At the LAK on r2SCAN geometries level, an O atom (bonded to 2 In and 1 Ga; 2.83 Å from the defect) at an O vacancy holding one H (charge +1; as H on metal; the missing O was bonded to 2 Ga and 1 Zn; nearest metals Ga at 1.7 Å, Ga at 1.9 Å, Zn at 2.3 Å, Ga at 3.6 Å and In at 3.8 Å) in a-InGaZnO$_{4}$ (low density, 4.75 g/cc) (remark: such values missed their lab check; a learned potential made the glass) shows a ¹⁷O quadrupole coupling constant (C_Q) of 4.85 MHz.